We ran HSE06 on a chromium dopant on an aluminum site (Cr_Al) in alpha-alumina (R-3c) (charge +1, spin 1, about C1 symmetry, nucleus: O with 1 Cr at 1.85 Å and 3 Al at 1.89 to 2.03 Å, 1.85 Å from the atom with the most spin) and found that its oxygen-17 hyperfine interaction tensor eigenvalue closest to zero is -3.74 MHz, its ¹⁷O A-tensor eigenvalue of intermediate magnitude is 4.88 MHz, its oxygen-17 hyperfine interaction tensor eigenvalue farthest from zero is 7.53 MHz and its core-polarisation term of the isotropic ¹⁷O HFCC is -0.22 MHz. When the strontium-tungsten pair (Sr_Hf–W_Hf) in ordered Hf0.5Zr0.5O2 (Pc) (polar orthorhombic phase, Hf and Zr in alternate (001) planes, charge +1, spin 1/2, about C1 symmetry, nucleus: O with 2 Hf at 2.02 to 2.15 Å and 1 Zr at 2.16 Å, 4.56 Å from the atom with the most spin) is calculated with HSE06 (remark: this charge is never the stable one), the oxygen-17 hyperfine interaction tensor eigenvalue closest to zero is -0.03 MHz, the ¹⁷O A-tensor eigenvalue of intermediate magnitude is 0.07 MHz, the oxygen-17 hyperfine interaction tensor eigenvalue farthest from zero is -9.09 MHz and the core-polarisation term of the isotropic ¹⁷O HFCC is 2.47 MHz.